Calculated properties

formula  symmetry  system  theory  result
ordered GaTe₀.₅Se₀.₅  P6₃mc  -  rev-vdW-DF2  harmonic mean of the directional hole effective masses 0.191 m_e; Hill-averaged shear modulus G_H 16.19 GPa; polycrystalline Young's modulus (Hill) 40.48 GPa; single-crystal elastic constant C11 76.25 GPa; single-crystal elastic constant C12 19.15 GPa
intermetallic Ru₄CuAl₃  P4/mmm  -  MACE-MPA-0 (machine-learned potential)  Hill-averaged shear modulus G_H 107.3 GPa; polycrystalline Young's modulus (Hill) 272.9 GPa; single-crystal elastic constant C11 350.7 GPa; single-crystal elastic constant C12 108.8 GPa; single-crystal elastic constant C13 140.2 GPa; single-crystal elastic constant C33 310.4 GPa
MgCuSTe  P4/mmm  pressure: 1.5 GPa  PBEsol+D3(BJ)  mean density of states in a window of roughly ±0.2 eV centred on E_F 0.383 states/eV per atom; mean Fermi velocity ⟨v_F⟩ 5.812 10⁵ m/s
lithium hafnium cobalt germanide (LiHfCoGe)  F-43m  -  WC  volume 13 Å3/atom